ABC-type thermal ALD of Rh on Rh(111) (A = CpRh(CO)2, B = HI, C = H2), doses: 10 Pa for 2 s then 100 Pa for 10 s then 100 Pa for 10 s, with 5 s purges | a mean-field microkinetic model on RPBE//rev-vdW-DF2 (worse than guessing on published processes) (remark: this model missed its lab check; the model has no sink for the precursor's carbon, so any that stays limits growth; self-limited growth, with solid C favoured) | net Rh growth per cycle at 300 °C: 0.64 atoms/nm² | net Rh growth per cycle at 400 °C: 2.2 atoms/nm²